First-principles data

Calculations on CrFe5Al2 (I4/mmm) with GGA-PBEsol yield a unit-cell edge length a of 3.938 Å, a cell length c of 11.32 Å, a theoretical density of 7.284 g/cm³ and an avg. NN distance rNN of 2.404 Å.
With r²SCAN, we obtain for Rh8Cu (I4/mmm) a unit-cell edge length a of 8.037 Å, a cell length c of 3.795 Å, a theoretical density of 12.01 g/cm³, an avg. NN distance rNN of 2.668 Å, a minimum first-shell coordination distance d_min of Rh of 2.663 Å and a largest Rh–ligand distance in the first coordination shell of 2.697 Å.
With r²SCAN, we obtain for Sn3GeSi8 (Cm) (uniaxial strain ε = -2.25% along [001]) a unit-cell edge length a of 11.24 Å, a cell parameter along the b axis of 4.034 Å, a cell length c of 13.21 Å, a theoretical density of 3.624 g/cm³, an avg. NN distance rNN of 2.411 Å and a minimum first-shell coordination distance d_min of Sn of 2.505 Å.
Calculations on LaHfSbO6 (P312) (+0.5% isotropic strain within the (11-20) plane) with r²SCAN yield a unit-cell edge length a of 5.397 Å, a cell length c of 5.173 Å, a theoretical density of 6.842 g/cm³, an avg. NN distance rNN of 2.056 Å, a minimum first-shell coordination distance d_min of Sb of 1.992 Å and a largest Sb–ligand distance in the first coordination shell of 1.996 Å.